DFT results

formula & symmetry & case & method & remark & result \\
\hline
monoclinic Mg$_3$ZnAl & C2/m, #12 & (1 1 0) surface plane, 8.4 Å film & HSE06 & - & E$_{vac}$ − E$_F$ 3.52 eV \\
TiCo2Sn & P4/mmm & (110) surface, 6.5 Å film & LDA & - & magnetic moment 0.00 μB per atom \\
tetragonal ScHfTaO$_6$ & P4$_2$nm, #102 & neutral scandium vacancy (V$_\text{Sc}$), 36-atom cell & HSE06 & - & calculated widest band gap in the vicinity of the Fermi level 2.687 eV; calculated ε(lowest unoccupied) − ε(highest occupied) 0.000 eV; net spin magnetisation per cell 3 Bohr magnetons; largest single-site spin moment (m$_{max}$) 0.520 Bohr magnetons \\
monoclinic Sn$_3$AsTe$_2$ & C2/m, #12 & - & r²SCAN & - & calculated energy band gap 0.00 eV \\
MgPdCuO4 & Imma & neutral Cu vacancy, 28-atom cell & r²SCAN+D3(BJ)-ATM & doubtful: the moment doesn't fit the electron count, so bands are partly filled on this k-mesh & calculated ε(lowest unoccupied) − ε(highest occupied) 0.000 eV \\
orthorhombic Mg$_2$Au$_3$Cu & Cmmm, #65 & - & PBEsol & - & calculated energy band gap 0.00 eV \\
Sc2Pd2Sn & P4/mbm & - & PET-OMAD-S (machine-learned potential) & - & polycrystalline shear modulus in the Voigt-Reuss-Hill approximation 38.47 GPa; Young's modulus (Voigt–Reuss–Hill average) 102.8 GPa; c$_{11}$ 161.2 GPa; c$_{12}$ 81.98 GPa; c$_{13}$ 85.41 GPa; c$_{33}$ 123.7 GPa \\
monoclinic Li$_3$TaO$_4$ & P2/c, #13 & substitutional magnesium impurity at the lithium site (Mg$_\text{Li}$) (site 3 of 3), 1 in 12 & LDA & doubtful & net spin magnetisation per cell 0.435 Bohr magnetons; largest single-site spin moment (m$_{max}$) 0.083 Bohr magnetons \\
rock-salt GaN & Fm-3m & Ta substituting for Ga, 1 in 27 & MACE-MPA-0 (machine-learned potential) & - & ΔE$_{sub}$ -1.31 eV \\
tetragonal Ta$_4$WMo$_5$ & P4/mmm, #123 & (1 1 0) surface plane, 6.8 Å film & r²SCAN+SOC & doubtful & DOS near E$_F$ (about ±0.2 eV) 0.980 states/eV per atom \\
antifluorite Mg$_2$Si & - & substitutional selenium impurity at the silicon site (Se$_\text{Si}$), 1 in 16 & PBEsol & doubtful & net spin magnetisation per cell 0.480 Bohr magnetons; largest single-site spin moment (m$_{max}$) 0.009 Bohr magnetons \\
rhombohedral InAl$_4$P$_3$Sb$_2$ & R3m, #160 & (11$\bar{2}$0) surface plane, 4.1 Å film & PBEsol & - & E$_{vac}$ − E$_{CBM}$ 3.77 eV \\